As1 Ge5 Te4 (I4/mmm) | r2SCAN+rVV10 | real part ε1 of the complex permittivity for 633 nm light -34 | ε2 at 633 nm 40
Ba1 Ca1 Pt1 Sr2 (P4/mmm) | r2SCAN meta-GGA | E_form -0.4 eV atom⁻¹
quadruple perovskite YbCu₃Mn₄O₁₂ | r2SCAN+U | E_form -1.8 eV atom⁻¹
F1 H1 K1 Rb1 (R3m) | HSE06 hybrid DFT | calculated E_gap 4.5 eV